Computed values

Compound	Symmetry	Case	Functional	Work function φ [eV]
intermetallic SrPdIn4(100)	P2_1/m, #11	4.4 Å slab	DFT-HSE06	3.64
Hf4NiAl	P4/mcc	(101) surface, 6.1 Å film	DFT-PBEsol	3.88
intermetallic RhCo2Pt	-	slab cut parallel to the (100) plane, thickness ≈ 7 Å, Ni substituted for the outermost Co	DFT-PBEsol	5.14
RhMn3Te8	R-3m	sheet, 1 layer	PBEsol+SOC	4.75
lanthanum zinc germanide (La2Zn6Ge3)	P-62m, #189	(10-10) slab, 13.2 Å slab	DFT (LDA)	3.37
intermetallic Fe2CoNi3(100)	Cmmm, #65	5.2 Å slab	DFT-HSE06	4.40
titanium cobalt nickel silicide (TiCoNi2Si2)	P2_1/m, #11	(001) slab, 13.9 Å slab	DFT-r2SCAN	4.61
intermetallic Sr2PdIn2Sn4(101)	I4/mmm, #139	22.7 Å slab	DFT-HSE06	3.80